Relaxed structures from a DFT study of Rh on C's site in C (Fd-3m)

They can include metastable forms and reference structures, such as a clean host or a free molecule. Learned potentials proposed many of the starting structures, and made any amorphous part.

A periodic cell (C215Rh, net moment 1 μB), relaxed in HSE06:
216
Lattice="0 0 10.6793 0 -10.6793 0 10.6793 0 0" pbc="T T T"
C 1.984 -4.654 0.2
C 4.157 -6.826 0.334
C 0.443 -10.236 0.441
C 4.009 -10.24 0.441
C 7.572 -10.241 0.442
C 2.23 -8.467 0.446
C 5.82 -8.489 0.443
C 9.344 -8.458 0.442
C 0.437 -6.671 0.441
C 7.57 -6.678 0.441
C 5.797 -4.9 0.446
C 9.339 -4.892 0.438
C 0.398 -3.067 0.438
C 4.001 -3.107 0.441
C 7.567 -3.112 0.441
C 2.223 -1.33 0.438
C 5.789 -1.334 0.442
C 9.333 -1.323 0.441
C 3.119 -9.353 1.335
C 6.693 -9.362 1.332
C 10.224 -9.358 1.334
C 1.31 -7.602 1.35
C 4.94 -7.61 1.326
C 8.457 -7.568 1.332
C 6.683 -5.789 1.335
C 10.23 -5.784 1.331
Rh 3.041 -5.711 1.257
C 4.932 -3.98 1.35
C 8.454 -4.003 1.332
C 1.278 -3.948 1.31
C 3.115 -2.221 1.331
C 6.688 -2.214 1.334
C 10.21 -2.2 1.328
C 1.334 -0.445 1.332
C 4.898 -0.448 1.332
C 8.453 -0.444 1.331
C 2.225 -10.24 2.225
C 5.791 -10.241 2.224
C 9.34 -10.241 2.222
C 0.421 -8.483 2.226
C 4.01 -8.47 2.226
C 7.571 -8.461 2.224
C 5.801 -6.68 2.226
C 9.344 -6.677 2.223
C 0.437 -4.895 2.217
C 7.57 -4.895 2.225
C 2.226 -3.107 2.217
C 5.813 -3.091 2.226
C 9.341 -3.111 2.221
C 0.441 -1.331 2.221
C 4.008 -1.334 2.223
C 7.571 -1.331 2.222
C 2.118 -6.826 2.372
C 4.157 -4.788 2.372
C 1.332 -9.358 3.12
C 4.899 -9.352 3.115
C 8.456 -9.349 3.114
C 6.683 -7.569 3.115
C 10.226 -7.572 3.118
C 1.31 -5.804 3.148
C 8.457 -5.786 3.114
C 3.134 -3.98 3.148
C 6.689 -4.002 3.12
C 10.233 -4.005 3.111
C 1.336 -2.223 3.111
C 4.902 -2.216 3.118
C 8.456 -2.224 3.114
C 3.117 -0.448 3.114
C 6.679 -0.446 3.114
C 10.233 -0.447 3.114
C 3.11 -7.61 3.156
C 4.94 -5.779 3.156
C 0.443 -10.241 4.005
C 4.008 -10.241 4.007
C 7.566 -10.236 4.003
C 2.228 -8.489 4.036
C 5.788 -8.458 4.004
C 9.342 -8.46 4.006
C 0.421 -6.68 4.029
C 4.01 -6.68 4.016
C 7.571 -6.678 4.007
C 2.23 -4.9 4.013
C 5.82 -4.897 4.036
C 9.344 -4.895 4.004
C 0.447 -3.117 4
C 4.01 -3.091 4.029
C 7.571 -3.113 4.005
C 2.226 -1.334 4.004
C 5.79 -1.332 4.006
C 9.346 -1.336 4.002
C 3.116 -9.362 4.908
C 6.677 -9.347 4.893
C 10.234 -9.348 4.894
C 1.332 -7.574 4.905
C 4.899 -7.569 4.898
C 8.456 -7.568 4.895
C 3.119 -5.789 4.899
C 6.693 -5.785 4.908
C 10.224 -5.788 4.904
C 1.336 -4.006 4.893
C 4.904 -4.002 4.905
C 8.457 -4.004 4.894
C 3.118 -2.214 4.904
C 6.678 -2.225 4.894
C 10.235 -2.226 4.89
C 1.334 -0.448 4.894
C 4.899 -0.446 4.895
C 8.456 -0.446 4.892
C 2.226 -10.241 5.788
C 5.788 -10.236 5.782
C 9.345 -10.236 5.782
C 0.443 -8.459 5.787
C 4.008 -8.461 5.787
C 7.566 -8.457 5.782
C 2.225 -6.678 5.786
C 5.791 -6.678 5.787
C 9.34 -6.676 5.787
C 0.443 -4.895 5.782
C 4.009 -4.895 5.786
C 7.572 -4.896 5.788
C 2.226 -3.112 5.782
C 5.79 -3.113 5.787
C 9.345 -3.114 5.779
C 0.444 -1.335 5.779
C 4.007 -1.331 5.787
C 7.566 -1.335 5.782
C 1.334 -9.347 6.673
C 4.899 -9.349 6.672
C 8.456 -9.346 6.672
C 3.117 -7.568 6.673
C 6.679 -7.568 6.672
C 10.233 -7.568 6.672
C 1.334 -5.786 6.67
C 4.898 -5.786 6.673
C 8.453 -5.785 6.669
C 3.116 -4.003 6.67
C 6.678 -4.004 6.673
C 10.23 -4.003 6.666
C 1.333 -2.221 6.666
C 4.898 -2.224 6.672
C 8.455 -2.225 6.67
C 3.116 -0.444 6.669
C 6.677 -0.446 6.672
C 10.234 -0.445 6.67
C 9.333 -4.895 7.549
C 2.225 -1.323 7.549
C 0.444 -10.233 7.561
C 4.007 -10.241 7.556
C 7.566 -10.236 7.561
C 2.226 -8.458 7.56
C 5.79 -8.46 7.558
C 9.346 -8.456 7.562
C 0.441 -6.675 7.557
C 4.008 -6.677 7.56
C 7.571 -6.676 7.556
C 2.223 -4.892 7.555
C 5.789 -4.895 7.56
C 0.439 -3.109 7.55
C 4.005 -3.111 7.557
C 7.563 -3.114 7.561
C 5.786 -1.336 7.562
C 9.343 -1.334 7.559
C 3.118 -9.358 8.439
C 1.336 -7.565 8.449
C 4.902 -7.572 8.442
C 8.456 -7.568 8.449
C 3.115 -5.784 8.446
C 6.688 -5.788 8.439
C 10.21 -5.782 8.426
C 1.325 -3.994 8.429
C 4.895 -4.005 8.449
C 8.45 -4.003 8.446
C 3.112 -2.2 8.426
C 10.231 -2.221 8.447
C 1.333 -0.44 8.446
C 4.898 -0.447 8.449
C 8.455 -0.445 8.45
C 6.678 -9.348 8.45
C 10.235 -9.344 8.451
C 6.674 -2.226 8.451
C 2.226 -10.236 9.338
C 5.79 -10.241 9.338
C 9.345 -10.233 9.34
C 0.447 -8.454 9.342
C 4.01 -8.483 9.317
C 7.571 -8.459 9.338
C 2.226 -6.671 9.332
C 5.813 -6.68 9.317
C 9.341 -6.675 9.336
C 0.398 -4.891 9.293
C 4.001 -4.895 9.332
C 7.567 -4.895 9.338
C 2.222 -3.067 9.293
C 5.784 -3.117 9.342
C 9.334 -3.109 9.334
C 0.439 -1.325 9.334
C 4.005 -1.331 9.336
C 7.563 -1.335 9.34
C 4.904 -9.359 10.227
C 1.336 -9.347 10.231
C 8.457 -9.347 10.23
C 3.134 -7.602 10.205
C 6.689 -7.574 10.227
C 10.233 -7.565 10.231
C 1.278 -5.764 10.173
C 4.932 -5.804 10.205
C 8.454 -5.786 10.229
C 6.677 -4.006 10.231
C 10.213 -3.994 10.22
C 3.094 -3.948 10.173
C 1.325 -2.204 10.22
C 4.895 -2.223 10.231
C 8.45 -2.221 10.228
C 3.116 -0.445 10.229
C 6.678 -0.448 10.23
C 10.23 -0.44 10.228
